{"compound": "Ta2TiMo5", "space_group": "Fmmm", "method": "HSE06", "computed energy band gap [eV]": 0.00}
{"compound": "MgCdZn3Te5", "system": "(010) film, about 9 Å thick (on the ordered crystal's own axes), with O for the outermost Te", "method": "HSE06", "computed energy band gap [eV]": 2.01}